First-principles data

amorphous multicomponent oxide with In, Ga and Zn cations in a mole ratio of 1:3:6, O atom (bonded to 1 Ga and 2 Zn; 3.99 Å from the defect) at interstitial H (charge +1; as a hydroxyl; nearest metals Zn at 2.4 Å, Zn at 2.4 Å, Zn at 2.6 Å, Ga at 2.8 Å and Zn at 2.8 Å)
functional: r²SCAN
remark: such values missed their lab check; a learned potential made the glass; includes a lasting rearrangement of the glass; the sign means little, as η is near 1
¹⁷O NMR quadrupolar coupling parameter C_Q: 4.37 MHz
asymmetry parameter η of the electric field gradient tensor: 0.96

V2N [#162], carbon interstitial migration, pathway passes through substitutional C on the N site, with the N atom kicked out
functional: RPBE on rescaled r2SCAN geometries
remark: not checked against measurements; the lowest interstitial has a host atom off its site, which may take a high barrier to reach; in the undisturbed crystal it would dissolve less, bind to vacancies more strongly and perhaps move faster
diffusion barrier along [001] without ZPE correction: 2.52 eV
E_m along [001] (incl. r2SCAN ZPE): 2.51 eV

As2Se3 [#12], palladium interstitial (Pd_i)
functional: r2SCAN+rVV10
Pd–As nearest-neighbour bond length for charge +2: 2.43 Å
Pd–As nearest-neighbour bond length for charge 0: 2.43 Å

chlorine-covered germanium (110) surface, neutral N atom on Ge's site, 1.36 nm² surface cell
functional: r2SCAN+rVV10
remark: this method missed its lab check; includes the strain of a crowded layer
energy change on moving the atom from the sixth layer to the second layer: -0.78 eV
ΔE_seg from layer 6 to layer 3, negative when the atom prefers layer 3: -0.24 eV
segregation energy from layer 6 to layer 4, negative if favorable: -0.11 eV
segregation energy from layer 6 to the outermost layer, with the receiving site's Cl lost to the gas phase as ½ Cl2 (negative values favour segregation): -0.81 eV

W substituting for Si at the coincidence interface of C54 TiSi2(001) with Si-terminated 3C-SiC(111), on Si site 2.9 Å from the interface plane, solute coverage 1 atom/0.59 nm², coincidence of 3:7 surface cells, twist angle 10.7°, in-plane strain in SiC of 1.6% and 1%, axes ordered a < b < c
functional: r²SCAN
remark: not checked against measurements; an idealized interface, with no sites tried inside the SiC
solute segregation energy, referenced to a substitutional site in bulk TiSi2 (negative values favour segregation): -1.36 eV

ordered Hf0.5Zr0.5O2 [#7], substitutional magnesium impurity at the hafnium site neighboring a substitutional carbon impurity at the oxygen site (Mg_Hf–C_O), atomically ordered alloy, global-minimum geometry for each charge state q
functional: HSE
remark: not checked against measurements
(-/2-) level relative to the valence band maximum: 3.69 eV
pressure coefficient of ε(-1/-2) − E_V: 8 meV/GPa
pressure dependence of the (-1/-2) level depth below E_C, d(E_C − E_T)/dP: 3 meV/GPa

SiHF3 adsorbed on Si-terminated ZrSi2(021) (axes c < a < b)
functional: rev-vdW-DF2
remark: this method missed its lab check
adsorption energy (negative values indicate binding): -0.21 eV
formation energy taking HF(g), SiH4(g) and H2(g) as reference states: -4.12 eV

alpha-Al2O3 [#167], substitutional silicon impurity at the aluminum site neighboring a substitutional nitrogen impurity at the oxygen site (Si_Al–N_O), charge +1, spin 1/2, about C1 symmetry, nucleus: Al with 5 O at 1.86 to 1.97 Å and 1 N at 1.93 Å, 1.93 Å from the atom with the most spin
functional: DD-PBE0 on HSE06 geometries
quadrupole coupling constant C_Q(²⁷Al): -3.00 MHz
Voronoi spin population of the atom: 0.001 electrons

aqueous Si-O scission with HF2⁻ as the etching species (SiF3-OSiH3 cluster for SiO2), 4 additional explicit water molecules, 1 M etchant, associative mechanism, second alternative to the lowest pathway found
functional: PBE0-D3(BJ)/SMD//B3LYP-D4
remark: this method missed its lab check; rough, as a constrained structure stands in for a saddle
activation free energy at 25 °C (largest rise from the reactants or any earlier minimum): 36.4 kJ mol⁻¹

amorphous Ga-Zn oxide (Ga:Zn = 2:1), O atom (neighbours Ga at 1.85 Å (which has 3 O), Ga at 1.92 Å (5 O), Ga at 1.99 Å (5 O); 3.5 Å from the defect) at an O vacancy holding one H (charge -1; as H on metal; the missing O was bonded to 2 Ga and 2 Zn; nearest metals Ga at 1.8 Å, Zn at 2.1 Å, Zn at 2.1 Å, Ga at 2.4 Å and Ga at 3.3 Å)
functional: r2SCAN ΔSCF
remark: not checked against measurements; a learned potential made the glass; metals trap two of the electrons; includes a lasting rearrangement of the glass; without the cell's charged background, about 0.2 eV higher per unit of positive charge
XPS chemical shift ΔE_b of the O 1s level relative to its mean in the defect-free film: -0.80 eV

Zr/Ag(111) (single adatom)
functional: RPBE
remark: the same calculation in r2SCAN+rVV10 missed its lab check on metal adatoms
E_ads (vs. isolated atom, negative = bound): -2.492 eV

amorphous In-Ga-Zn oxide (In:Ga:Zn = 3:1:2), O atom (bonded to 1 In, 1 Ga and 2 Zn; 2.72 Å from the defect) at an O vacancy holding one H (charge -1; as H on metal; the missing O was bonded to 3 In and 1 Ga; nearest metals In at 2.0 Å, Ga at 2.1 Å, In at 2.2 Å, In at 2.2 Å and Zn at 3.3 Å)
functional: HSE06 on r2SCAN geometries
remark: such values missed their lab check; a learned potential made the glass; it may ionize in a larger cell; metals trap two of the electrons, and in HSE06 such forms are almost never as stable as charge +1; the sign means little, as η is near 1
¹⁷O NMR quadrupolar coupling parameter C_Q: -2.45 MHz